{"formula": "Na2LiVS4", "sg": "I-42m", "xc": "r2SCAN", "optical permittivity ε_opt": 5.72, "min. optical phonon freq. [cm^-1]": 71, "max. Gamma-point phonon frequency (incl. LO/TO splitting) [cm^-1]": 504, "frequency ω for in-phase motion of sodium and its periodic copies [cm^-1]": 131}
{"formula": "3R-copper gallium oxide", "xc": "HSE06", "optical permittivity ε_opt": 4.74, "min ω_opt(Γ) [cm^-1]": 130, "max. Gamma-point phonon frequency (incl. LO/TO splitting) [cm^-1]": 764}
{"formula": "K2ScReO6", "sg": "Fm-3m", "xc": "r2SCAN", "optical permittivity ε_opt": 5.07, "min. optical phonon freq. [cm^-1]": 145, "max. Gamma-point phonon frequency (incl. LO/TO splitting) [cm^-1]": 894, "refractive index for light polarised along the slowest principal axis": 2.25, "largest principal value of Z*(Sc) [e]": 6.08}
{"formula": "LiGaSi2O6 clinopyroxene", "sg": "C2/c", "xc": "HSE06", "optical permittivity ε_opt": 2.84, "min ω_opt(Γ) [cm^-1]": 79, "max. Gamma-point phonon frequency (incl. LO/TO splitting) [cm^-1]": 1202}
{"formula": "La3CuSnS7", "sg": "P6_3", "xc": "r2SCAN", "optical permittivity ε_opt": 6.79, "min ω_opt(Γ) [cm^-1]": 46, "max. Gamma-point phonon frequency (incl. LO/TO splitting) [cm^-1]": 395, "average frequency of the IR-active modes [cm^-1]": 105}
{"formula": "La2UO6", "sg": "P-3m1", "xc": "r2SCAN", "optical permittivity ε_opt": 5.52, "min ω_opt(Γ) [cm^-1]": 88, "max. Gamma-point phonon frequency (incl. LO/TO splitting) [cm^-1]": 761, "lowest IR-active phonon frequency [cm^-1]": 128, "birefringence Δn at zero frequency": 0.41}
{"formula": "RbTlSb2Te4", "sg": "P2/m", "xc": "r2SCAN", "optical permittivity ε_opt": 17.07}
{"formula": "KMg2Cd2As3", "sg": "P-4m2", "xc": "PBEsol", "optical permittivity ε_opt": 10.77, "min ω_opt(Γ) [cm^-1]": 50, "max. Gamma-point phonon frequency (incl. LO/TO splitting) [cm^-1]": 277, "frequency ω for in-phase motion of potassium and its periodic copies [cm^-1]": 69}
{"formula": "Na2Tl2SiSe4", "sg": "C2/c", "xc": "r2SCAN", "optical permittivity ε_opt": 5.87}
{"formula": "Tl2I3Br", "sg": "I4mm", "xc": "r2SCAN", "optical permittivity ε_opt": 6.16}
{"formula": "Rb3TaO4", "sg": "Pnma", "xc": "r2SCAN", "optical permittivity ε_opt": 2.61}
{"formula": "NaAcTi2O6", "sg": "Amm2", "xc": "r2SCAN", "optical permittivity ε_opt": 5.50, "min. optical phonon freq. [cm^-1]": 49, "max. Gamma-point phonon frequency (incl. LO/TO splitting) [cm^-1]": 913, "frequency ω for in-phase motion of sodium and its periodic copies [cm^-1]": 120}
{"formula": "Li2BaSrN2", "sg": "P-3m1", "xc": "r2SCAN", "optical permittivity ε_opt": 6.92}
{"formula": "matlockite-type bismuth oxyiodide", "xc": "r2SCAN", "optical permittivity ε_opt": 6.99}
{"formula": "CsSc(CO3)2", "sg": "R-3m", "xc": "HSE06", "optical permittivity ε_opt": 2.63, "min ω_opt(Γ) [cm^-1]": -37, "max. Gamma-point phonon frequency (incl. LO/TO splitting) [cm^-1]": 1621}
{"formula": "Ca2ScAsO6", "sg": "C2/m", "xc": "r2SCAN", "optical permittivity ε_opt": 4.00, "min ω_opt(Γ) [cm^-1]": 69, "max. Gamma-point phonon frequency (incl. LO/TO splitting) [cm^-1]": 805, "average frequency of the IR-active modes [cm^-1]": 205}
{"formula": "Sr7CaSi4S16", "sg": "P1", "xc": "r2SCAN", "optical permittivity ε_opt": 4.36, "min ω_opt(Γ) [cm^-1]": 41, "max. Gamma-point phonon frequency (incl. LO/TO splitting) [cm^-1]": 576, "average frequency of the IR-active modes [cm^-1]": 73}
{"formula": "SrS5O16", "sg": "P1", "xc": "r2SCAN", "optical permittivity ε_opt": 2.35}
{"formula": "ScAlO3 (scandium aluminate)", "sg": "P6_3/mmc", "xc": "r2SCAN", "optical permittivity ε_opt": 3.76, "min ω_opt(Γ) [cm^-1]": 138, "max. Gamma-point phonon frequency (incl. LO/TO splitting) [cm^-1]": 810, "average frequency of the IR-active modes [cm^-1]": 288}
{"formula": "PbP2O6", "sg": "C2", "xc": "r2SCAN", "optical permittivity ε_opt": 2.77, "min ω_opt(Γ) [cm^-1]": -11, "max. Gamma-point phonon frequency (incl. LO/TO splitting) [cm^-1]": 1342}
{"formula": "HgSO4 (mercuric sulfate)", "sg": "Pmn2_1", "xc": "HSE06", "optical permittivity ε_opt": 3.21, "min ω_opt(Γ) [cm^-1]": 34, "max. Gamma-point phonon frequency (incl. LO/TO splitting) [cm^-1]": 1232}
{"formula": "Lu2Zr3O9", "sg": "P1", "xc": "r2SCAN", "optical permittivity ε_opt": 4.55, "min ω_opt(Γ) [cm^-1]": 63, "max. Gamma-point phonon frequency (incl. LO/TO splitting) [cm^-1]": 805, "average frequency of the IR-active modes [cm^-1]": 118}
{"formula": "RbInO2", "sg": "R-3m", "xc": "HSE06", "optical permittivity ε_opt": 3.60, "min ω_opt(Γ) [cm^-1]": 77, "max. Gamma-point phonon frequency (incl. LO/TO splitting) [cm^-1]": 513}
{"formula": "antiferroelectric sodium cyanide", "xc": "r2SCAN", "optical permittivity ε_opt": 2.20, "min. optical phonon freq. [cm^-1]": 62, "max. Gamma-point phonon frequency (incl. LO/TO splitting) [cm^-1]": 2155, "frequency ω for in-phase motion of sodium and its periodic copies [cm^-1]": 162}